Computed values

formula	system	theory	remark	result
β-Si3N4(0001) surface terminated with 6.0 NH2 and 6.0 NH per nm²	band of the N-H stretch of weakly hydrogen-bonded NH bonded to two Si (one mode per cell) at the reacting site after the step N-H* + SiH2I2 → N-SiH2I* + HI, cell area 1.5 nm²	GGA-PBEsol	the product may have lower forms	average bond length for the stretching mode 1.031 Å
clean Si(001)-2×1	band of the Si-Si stretch of SiH2 bonded to Cl and Si (mixed with the motion of the slab's own bonds; one mode per cell) at the reacting site after the step SiH3Cl(g) → SiH2Cl* + H* (at the two atoms of one dimer (bare Si and bare Si)), 2.4 nm² cell	r2SCAN+rVV10	the product may have lower forms	average bond length for the stretching mode 2.333 Å; longitudinal Cartesian force constant between the bonded atoms 9.3 eV/Å²; fraction of the band's vibrational character from the assigned motion 54 %
alpha-cristobalite SiO2 (101) surface carrying 4.9 × 10¹⁴ single silanols/cm²	band of the C-C stretch of CH bonded to two C (mixed with the bend of CH bonded to two C; the highest in wavenumber of 4 such; 2 modes per cell) at the reacting site after the step O-H* + SiPh(OMe)3 → O-SiPh(OMe)2* + MeOH, cell area 1.6 nm²	rev-vdW-DF2	the product may have lower forms	average bond length for the stretching mode 1.399 Å
Ge(100)-(2×1), with one OH and one H on each dimer, and every OH on the same side of the row	band of the Hf-N stretch of N bonded to two C and Hf (mixed with the rock of CH3 bonded to N; 2 modes per cell) at the reacting site after the step O-H* + Hf(NMe2)4 → O-Hf(NMe2)3* + HNMe2, 1.3 nm² cell	r2SCAN+rVV10	the product may have lower forms	average bond length for the stretching mode 2.046 Å; longitudinal Cartesian force constant between the bonded atoms 17.3 eV/Å²; fraction of the band's vibrational character from the assigned motion 44 %
HfO2(-111) (monoclinic, hydroxylated, terminal OH 2.3/nm², bridging OH 2.3/nm²)	band of the symmetric C-H stretch of CH2 bonded to C and S (one mode per cell) at the reacting site after the step OH* + EtSH → SEt* + H2O, cell area 1.3 nm²	rev-vdW-DF2	the product may have lower forms	average bond length for the stretching mode 1.101 Å
α-Al2O3(0001) (hydroxylated, bridging OH: 15.3 nm⁻²)	band of the O-H stretch of OH bonded to two Al (the lower in wavenumber of 2 such; one mode per cell) at the reacting site before the step O-H* + SiMe2(NMe2)2 → O-SiMe2(NMe2)* + HNMe2, cell area 1.4 nm²	GGA-PBEsol	-	average bond length for the stretching mode 0.973 Å